Calculated properties

Al8C3N4 (space group R-3m), Ta on the Al site (next to 3 C), 1 in 24 by OFR2 → near-Fermi-level density of states (DOS, window half-width ≈ 0.4 eV) 0.117 states/eV per atom
Zr2V3Cr (space group R-3m), Nb on the vanadium site, 1 in 12 by HSEsol → near-Fermi-level density of states (DOS, window half-width ≈ 0.4 eV) 0.784 states/eV per atom